Simulation summary

1. InSb3STe5 (space group Cm), sheet, 1 layer: r2SCAN+D3(BJ) mean NN distance 2.877 Å, geometric thickness (center to center of the outermost atoms) 7.197 Å, unit cell dimension a 4.184 Å, b-axis length 7.298 Å
2. ZrRuAl (space group P-62m), (10-10) surface, 21.0 Å film: MS-B86bl (remark: doubtful: it includes the strain energy of another functional's geometry) surface energy per unit area 1.9 J/m²